Compound & Case & Functional & Remark & ²⁹Si Fermi contact term [MHz] & ²⁹Si dipolar hyperfine coupling T (A∥ = a$_{iso}$ + 2T) [MHz] \\
\hline
silicon & substitutional W atom (W$_{Si}$), charge -1, spin 1/2, about D2d symmetry, nucleus: Si with 3 Si at 2.35 to 2.36 Å and 1 W at 2.41 Å, 2.41 Å from the atom with the most spin, mean of 4 alike & PBEsol on HSE06 geometries & the isotropic part lacks core polarization & 27.2 & 0.33 \\
3C-silicon carbide & substitutional B impurity at the Si site adjacent to a C-on-Si antisite defect (B$_{Si}$–C$_{Si}$), 3C polytype, charge 0, spin 1/2, about Cs symmetry, nucleus: Si with 4 C at 1.87 to 1.91 Å, 1.91 Å from the atom with the most spin, mean of 2 alike & PBEsol on HSE06 geometries & the isotropic part lacks core polarization & 22.2 & 0.31 \\